DFT results

PBE predicts that Cr₂WTa₃C₆ [No. 143] has an electronic DOS in a window of about ±0.4 eV centered on the Fermi energy of 0.420 states/eV per atom.

r2SCAN gives Nb7Ni6 [R-3m] an electronic DOS in a window of about ±0.4 eV centered on the Fermi energy of 0.983 states/eV per atom.